Computed values

Ge(100)-(2×1), with one H on each dimer atom, after adsorbing 6.3 O per nm², reaction H2O(g) → O(surface) + H2(g), 1.28 nm² cell by RPA@PBEsol//r2SCAN+rVV10 (remark: r2SCAN+rVV10 missed its lab check on metals; a rebuilt layer, which a real surface needn't reach) → mean differential reaction energy over the range from zero to this coverage -0.20 eV